BEEF-vdW gives a (11-20)-oriented SrMgAgZn surface (R3m, #160) (4.7 Å thick film) a mean density of states in a window of roughly ±0.2 eV centred on EF of 0.775 states/eV per atom.

PBEsol gives CuGePS (R3m) a mean density of states in a window of roughly ±0.2 eV centred on EF of 0.084 states/eV per atom, a VRH shear modulus G of 40.97 GPa, a Young's modulus E in the Hill approximation of 106.5 GPa, a C11 of 142.7 GPa, a C12 of 66.89 GPa and a C13 of 49.79 GPa.